At the PBEsol ΔSCF on r2SCAN+rVV10 geometries level, an Al atom (in AlHO; bonded to O, and to 3 O of the surface) of the adsorbed product of the step (O)2AlMe* + H2O → (O)2Al(OH)* + CH4 (earlier: AlMe3 monomer binds at O-H and loses Me as CH4, then the grafted group loses Me as CH4 to another O-H) on surface-hydroxylated (0001) α-Al₂O₃ (areal density of bridging OH = 15.3 nm⁻²) (adsorption density 0.73 nm⁻²) (remark: not checked against measurements; the product may have lower forms) shows an Al 2p3/2 core-level shift vs. Al bonded to 3 C in gas-phase Al(CH3)3 of -1.69 eV.